Computed values

melt-quenched amorphous InGaZnO4 (quench rate 270 K/ps), Zn atom (bonded to 4 O; 3.36 Å from the defect) at an O vacancy holding two H (charge 0; as two H on metals; the missing O was bonded to 1 In, 1 Ga and 2 Zn; nearest metals Ga at 1.9 Å, Zn at 2.1 Å, Zn at 3.1 Å, In at 3.3 Å and In at 3.4 Å) by HSE06 on r²SCAN geometries (remark: such values missed their lab check; a learned potential made the glass; includes a lasting rearrangement of the glass) => ⁶⁷Zn quadrupole coupling constant (C_Q) 25.3 MHz